PBE run on Li1 Mg1 in Amm2, neutral Mg vacancy, in-plane strain: -1.5% biaxial, plane: (10-10), cell size: 32 atoms, μ_Li at the Li-rich limit finished: formation energy E_f = 0.7 eV
MACE-MPA-0 (machine-learned potential) run on K in Im-3m, (111) surface, 16.6 Å film finished: γ_surf = 0.1 J/m2 [expt.: K (Im-3m): mean surface energy = 0.12 J/m²]
PBE+D4 run on (11-20)-oriented Ba1 F1 N1 Sr1 surface in R3m, film thickness 7.7 Å (remark: doubtful: it includes the strain energy of another functional's geometry) finished: γ_surf = 0.8 J/m2
PBE run on Ag3 Ti1 in Pm-3m finished: DOS within ~0.4 eV of EF = 1.721 states/eV per atom, maximum site-projected spin moment = 0.001 μ_B, spin polarization ratio near the Fermi energy = 44.74 %